Computed values

Crystal & Symmetry & Case & Theory & Remark & Density of states N(E) averaged over approximately E$_{F}$ ± 0.4 eV [states/eV per atom] \\
\hline
Ti5Ru4Ga & P4/mmm & neutral Ru vacancy (site 1 of 2), 40-atom cell & DFT-PBEsol & - & 0.549 \\
Al$_{6}$FeSi$_{2}$ & P$\bar{6}$2m & gallium atom occupying a silicon lattice site ($\mathrm{Ga_{Si}}$), 1 of 6 replaced & hybrid DFT (HSE06) & - & 0.267 \\
Bi2Te3-type In$_{2}$Te$_{3}$ & - & iodine atom occupying a tellurium lattice site ($\mathrm{I_{Te}}$) (6-fold site), 1 of 21 replaced & DFT (LDA) & doubtful: the result may owe much to the strain of another method's geometry & 0.191 \\
Fe2P-type GePt$_{2}$ & - & - & DFT (r2SCAN) & - & 0.239 \\
CO$_{2}$Ti$_{6}$ & P$\bar{3}$1m & - & DFT-PBEsol & - & 0.821 \\
GeNi$_{2}$ & P6$_{3}$/mmc & molybdenum atom occupying a germanium lattice site ($\mathrm{Mo_{Ge}}$), Mo doping level: 8.33% & r²SCAN+rVV10 & - & 0.580 \\
L10 AuCu & P4/mmm & - & vdW-DF2 & - & 0.289 \\
TaMoSi2C4 & P3m1 & Ga substituting for Mo, 1 in 4 & r²SCAN+SOC & - & 0.339 \\
Ag$_{6}$Ga$_{8}$In & R$\bar{3}$ & neutral vacancy on the gallium sublattice ($\mathrm{V_{Ga}}$) (9-fold site), supercell size: 30 atoms & r²SCAN+D3(BJ) & - & 0.287 \\
Ga$_{2}$La$_{3}$Ni$_{4}$ & C2/m & - & MGGAC & - & 0.771 \\
ordered Cu$_{3}$In$_{0.5}$Ga$_{0.5}$ & P$\bar{6}$m2 & neutral vacancy on the copper sublattice ($\mathrm{V_{Cu}}$) (site 1 of 2), supercell size: 24 atoms & hybrid DFT (HSE06) & - & 0.263 \\
C$_{2}$NbV$_{2}$ & R$\bar{3}$m & neutral vacancy on the vanadium sublattice ($\mathrm{v_{V}}$), supercell size: 35 atoms & BEEF-vdW & - & 0.553 \\
TeSe & P212121 & - & AM05 & doubtful & 0.401 \\
CaIr4Zn8 & I4/mmm & - & r²SCAN+SOC & - & 0.378 \\
Co$_{4}$GaGe$_{3}$Y$_{2}$ & C222 & tin atom occupying a germanium lattice site ($\mathrm{Sn_{Ge}}$) (4-fold site), 1 of 9 replaced & DFT-PBEsol & - & 0.785 \\
CGe$_{14}$Sn & P3m1 & - & MS2 & - & 0.079 \\